Calculations on chd* → cyclo[CH2CHCHCHCHCH]* + H* on Ru(0001) at an F precoverage of 11.8 nm⁻² (1.02 nm² cell, chd: 1,3-cyclohexadiene) with RPBE//rev-vdW-DF2 (remark: includes a transfer of charge that depends on the cell, and is probably overstated; the barrier may be too low, as DFT didn't follow the whole path) yield an intrinsic activation energy of the surface step, from the adsorbed reactant of 1.32 eV. Calculations on the reaction PH2* → PH* + H* on Al-terminated NiAl(100) with RPBE//rev-vdW-DF2 yield an intrinsic activation energy of the surface step, from the adsorbed reactant of 0.70 eV. With r2SCAN+rVV10//rev-vdW-DF2, we obtain for the elementary step AlH3(N(CH3)3)(ads) → AlH2(N(CH3)3)(ads) + H(ads) on Ir(111) bearing a Cl precoverage of 6.8 nm⁻² (slab cell with a surface area of 1.03 nm²) (remark: the same calculation in rev-vdW-DF2 missed its lab check on clean surfaces' barriers; an adsorbed state may be short-lived; it may split as it lands; the saddle has no imaginary mode on a rigid slab) an intrinsic activation energy of the surface step, from the adsorbed reactant of 0.26 eV. Calculations on the reaction Ni(iPr-dad)* → Ni(CH3CH(CH3)NCHCHNC(CH3)CH3)* + H* on Al-terminated Ni2Al3(10-11) (iPr-dad: 1,4-diisopropyl-1,4-diazabutadiene) with RPBE//rev-vdW-DF2 yield an intrinsic activation energy of the surface step, from the adsorbed reactant of 0.93 eV. Calculations on SiH(CH3)3* dissociation into SiH(CH3)2* and CH3* on F-precovered Mo(110) (10.7 F/nm²) (slab cell with a surface area of 1.12 nm²) with r2SCAN+rVV10//rev-vdW-DF2 (remark: the same calculation in rev-vdW-DF2 missed its lab check on clean surfaces' barriers; the layer rearranges into a higher form than its reference, and a lower one may exist; the layer has a lower arrangement that the search missed; only an estimate, as no saddle converged) yield an intrinsic activation energy of the surface step, from the adsorbed reactant of 1.13 eV. With RPBE//rev-vdW-DF2, we obtain for the surface reaction CH3CCHC(CH3)O* → CH3C(O)CHCCH2* + H* over η2-CuAl(001) (Al/Cu termination, b < c < a setting) an intrinsic activation energy of the surface step, from the adsorbed reactant of 0.71 eV. Calculations on the reaction SiI3* → SiI2* + I* on Si/Ti-terminated C54-TiSi2(131) (axes a < b < c) with r2SCAN+rVV10//rev-vdW-DF2 (remark: the same calculation in rev-vdW-DF2 missed its lab check) yield an intrinsic activation energy of the surface step, from the adsorbed reactant of 0.05 eV. Calculations on the dissociation of adsorbed HCOOH into adsorbed CHOH and O on Rh(211) at an EtCp precoverage of 1.7 nm⁻² (slab cell with a surface area of 1.78 nm²) with rev-vdW-DF2 (remark: this method missed its lab check on clean surfaces' barriers) yield an intrinsic activation energy of the surface step, from the adsorbed reactant of 0.85 eV and a reverse reaction barrier with respect to separately adsorbed products of 1.20 eV. Calculations on the dissociation AlH2(acac)* → AlH2* + acac* on the Al/Ru-terminated RuAl(110) surface (acac: acetylacetonate) with optB88-vdW//rev-vdW-DF2 (remark: the same calculation in rev-vdW-DF2 missed its lab check; only an estimate, as no saddle converged) yield an intrinsic activation energy of the surface step, from the adsorbed reactant of 2.45 eV and an energy of the activated complex relative to the reactant in the gas phase of -1.20 eV. With optB88-vdW//rev-vdW-DF2, we obtain for SiHCl3* dissociation to SiHCl2* and Cl* on the Co/Si-terminated CoSi(100) surface with 13.7 preadsorbed Si atoms per nm² (slab cell with a surface area of 1.17 nm²) (remark: the same calculation in rev-vdW-DF2 missed its lab check on clean surfaces' barriers; the saddle is mainly another motion than the bond's breaking) an intrinsic activation energy of the surface step, from the adsorbed reactant of 0.63 eV, a reverse reaction barrier with respect to separately adsorbed products of 1.74 eV and an energy of the activated complex relative to the reactant in the gas phase of 0.08 eV. Calculations on the reaction HCl* → Cl* + H* on Si-terminated PtSi(011) (axes b < a < c) precovered with 7.6 Pt per nm² (1.58 nm² cell) with rev-vdW-DF2 (remark: this method missed its lab check on clean surfaces' barriers; an adsorbed state may be short-lived; the layer has a lower arrangement that the search missed; the saddle has no imaginary mode on a rigid slab) yield an intrinsic activation energy of the surface step, from the adsorbed reactant of 0.05 eV.